intermetallic CaAu3Zn3 in P63/m, (11-20) facet, 8.3 Å film by PBEsol => surface energy γ 0.98 J/m²
ordered Sn0.2Ge0.8S0.8Te0.2 in R3m, (11-20) facet, 7.8 Å film by PBEsol => surface energy γ 0.25 J/m²
intermetallic Mg4CuZn in I422, (100) facet, 9.8 Å film by HSE06 (remark: doubtful: it includes the strain energy of another functional's geometry) => surface energy γ 0.97 J/m²
ordered W0.5Mo0.5Pt2 in P4/mmm, (110) facet, 7.8 Å film by PBEsol => surface energy γ 2.83 J/m²
TaNb6Co6 in R-3m, (10-11) surface, 12.6 Å film by PET-OMat-S (machine-learned potential) => surface energy γ 2.54 J/m²
YNiCuSi2 (yttrium nickel copper silicide) in I-4m2, (100) facet, 5.9 Å film by r2SCAN+rVV10 => surface energy γ 2.09 J/m²
BaSn5Te6 (barium tin telluride) in C2/m, (010) facet, 13.6 Å film by OFR2 (remark: doubtful: it includes the strain energy of another functional's geometry) => surface energy γ 0.33 J/m²
IrRh2CoAl4 in R-3m, (10-10) surface, 4.8 Å film by r2SCAN => surface energy γ 2.38 J/m²
MgRh4Ge6 (magnesium rhodium germanide) in I-42m, (001) facet, 4.5 Å film by PET-OMAD-S (machine-learned potential) => surface energy γ 1.44 J/m²
intermetallic Mg4Ag3Sn in R-3m, (11-20) facet, 4.7 Å film by HSE06 (remark: doubtful: it includes the strain energy of another functional's geometry) => surface energy γ 0.68 J/m²
intermetallic SrAg3Ga in I4mm, (100) facet, 7.0 Å film by optB88-vdW (remark: doubtful: it includes the strain energy of another functional's geometry) => surface energy γ 0.83 J/m²
Ni5Ge (nickel germanide) in C2/m, (100) facet, 11.0 Å film by PET-OMat-S (machine-learned potential) => surface energy γ 2.22 J/m²
intermetallic Y4RuPt3 in P4/mmm, (110) facet, 9.7 Å film by HSE06 (remark: doubtful: it includes the strain energy of another functional's geometry) => surface energy γ 1.28 J/m²
intermetallic NbPd in P4/mmm, (101) facet, 9.2 Å film by r2SCAN => surface energy γ 2.12 J/m²
RbScHgBr6 (rubidium scandium mercury bromide) in P312, (11-20) facet, 7.1 Å film by HSEsol (remark: doubtful: it includes the strain energy of another functional's geometry) => surface energy γ 0.08 J/m²
LiZrRhPb in F-43m, (110) surface, 13.7 Å film by r2SCAN+SOC => surface energy γ 1.44 J/m²